Within HSE06 ΔSCF on r²SCAN+rVV10 geometries, a C atom (in C3H8ClOSi; bonded to 3 H and C) of the adsorbed product of the step O-Si(nPr)Cl2* + H2O → O-Si(nPr)Cl(OH)* + HCl (earlier: Si(nPr)Cl3 binds at O-H and loses Cl as HCl) on a-SiO2 with OH coverage of 4.1 nm⁻² (areal coverage of 0.69 per square nanometer) (remark: not checked against measurements; one small patch, and a learned potential made the glass; the surface is metastable, as it has a lower form; the product may have lower forms) is found to have a core-level C 1s binding-energy shift (relative to C bonded to 3 H and C in gaseous Si(nPr)Cl3) of -0.67 eV.